First-principles data

formula  space group  theory  result
Cs2SiF6  Fm-3m  HSE  calculated direct gap E_g^dir 9.07 eV; ρ_calc 3.69 g/cc; energy relative to the most stable decomposition products -78 meV atom⁻¹
MgPuO2(OH)4·2H2O  P1  r2SCAN+rVV10  calculated direct gap E_g^dir 1.55 eV